| Compound | Symmetry | Case | Method | Remark | Result |
|---|---|---|---|---|---|
| Zn4S3Te | Amm2 | - | HSE06 | - | volume 22.1 Å³/atom |
| KLiHgTe2 | I-4m2, #119 | - | N12-SX | - | volume 31.0 Å³/atom |
| Ba3MgO4 | Pm-3m, #221 | - | r²SCAN+D4 | - | hole mass (harmonic mean over directions) 0.852 m_e |
| CS2 | Cmce, #64 | - | rev-vdW-DF2 | - | volume 25.1 Å³/atom |
| Ca2Fe2Ge2C | C2/m, #12 | - | LDA | doubtful: it includes the strain energy of another functional's geometry | formation energy -0.51 eV/atom |
| BaCa2Bi2 | P-3m1 | - | PBEsol | doubtful | mean electronic relative permittivity 9.340; long-wavelength refractive index (mean over directions) 3.056 |
| CsRbThBaS4 | P2/m, #10 | - | HSE06 | - | calculated smallest direct gap 3.120 eV |
| SrAgO2 | C2/m, #12 | -1.2% [001] uniaxial strain | r²SCAN | doubtful | mean electronic relative permittivity 9.158; long-wavelength refractive index (mean over directions) 3.026 |